crystal & symmetry & system & method & remark & result \\
\hline
monoclinic HfO$_2$ & #14 & V$_\text{Hf}$-V$_\text{O}$ pair, charge -3, spin 1/2, on the O site with 3 Hf at a mean 2.08 Å, about C1 symmetry, nucleus: O with 2 Hf at 1.93 Å, 3.74 Å from the atom with the most spin & hybrid DFT (HSE06) & - & principal ¹⁷O hyperfine value (smallest in size) -4.30 MHz; principal ¹⁷O hyperfine value (middle in size) -4.37 MHz; principal ¹⁷O hyperfine value (largest in size) -8.01 MHz; core-polarization part of the isotropic ¹⁷O hyperfine coupling 0.82 MHz \\
3C-SiC & F-43m & O on C's site next to P on Si's site, in its lowest form at each charge & hybrid DFT (HSE06) & the pair may not be bound; not checked against measurements & transition level above valence band (+2/+1) 1.02 eV; pressure coefficient of the transition level's height above the valence band (+2/+1) 6 meV/GPa; pressure coefficient of the transition level's depth below the conduction band (+2/+1) -8 meV/GPa \\
RuAl & #221 & Cr$_\text{Ru}$ & PBEsol + defect scattering theory & not checked against measurements & residual resistivity in the dilute limit 3.79 μΩ cm per at.% \\
ZrCp(NMe2)3 adsorbed on amorphous SiO2 with 4.1 OH per nm² & - & molecular adsorption, coverage 0.69 nm⁻² & r²SCAN+rVV10 & one small patch, and a learned potential made the glass; the surface is metastable, as it has a lower form; at best metastable, as a reacted form is lower in r2SCAN+rVV10 & net Bader charge on the adsorbate 0.20 e; vacuum level shift on adsorption -0.85 eV \\